Computed values

We ran r2SCAN-D4/SMD//B3LYP-D4 on the aqueous cleavage of the Si-C bond of SiF3-C2H5 (a cluster model of a low-k film, as made or after a plasma) by F⁻ (3 further explicit waters, etchant at 1 mol/L, associative path) (remark: this method missed its lab check; the change with temperature is unreliable) and found that its log10 of the Eyring rate per bond in s⁻¹ (80 °C, 1 mol/L of etchant) is -4.8.
We ran r2SCAN-D4/SMD//B3LYP-D4 on the aqueous cleavage of the Si-N bond of Si(OH)3-NH2 (a cluster model of silicon nitride) by HF2⁻ (1 further explicit water, etchant at 1 mol/L, associative path) (remark: this method missed its lab check; the change with temperature is unreliable; with so few waters the barrier may be far off; ωB97M-V's Si-N barriers are far below those from measured etch rates) and found that its log10 of the Eyring rate per bond in s⁻¹ (80 °C, 1 mol/L of etchant) is 4.8.
We ran r2SCAN-D4/SMD//B3LYP-D4 on the aqueous cleavage of the Si-Si bond of SiH3-SiH3 (a cluster model of silicon) by HF (2 further explicit waters, etchant at 1 mol/L, associative path) (remark: this method missed its lab check; the change with temperature is unreliable) and found that its log10 of the Eyring rate per bond in s⁻¹ (80 °C, 1 mol/L of etchant) is -4.6.
We ran DLPNO-CCSD(T)/CBS//B3LYP-D4 plus ωB97M-V/SMD solvation on the aqueous cleavage of the Ge-N bond of GeF3-NH2 (a cluster model of the oxidised surface of a nitride of Ge) by HF (3 further explicit waters, etchant at 1 mol/L, associative path) (remark: this method missed its lab check; the change with temperature is unreliable) and found that its log10 of the Eyring rate per bond in s⁻¹ (80 °C, 1 mol/L of etchant) is -1.0.